Calculated properties

- aqueous [Ru(NH3)5(H2O)2]⁴⁺, capped trigonal prismatic, singlet: ωB97M-V/SMD//B3LYP-D4 with no outer waters minimum Ru–NH3 Wiberg bond order 0.49, max WBI(Ru-NH3) 0.61, minimum Ru–water Wiberg bond order 0.30, WBI_max(Ru–OH₂) 0.35